At the PET-OMAD-S (machine-learned potential) level, InScN2 (Pna21) (remark: without LO-TO splitting) shows a top zone-centre optical mode of 605 cm^-1.